Simulation summary

At the PBEsol level, ZrTi$_{2}$Ru$_{3}$ (space group P4/mmm) (remark: without LO-TO splitting) shows a top zone-centre optical mode of 344 cm^-1.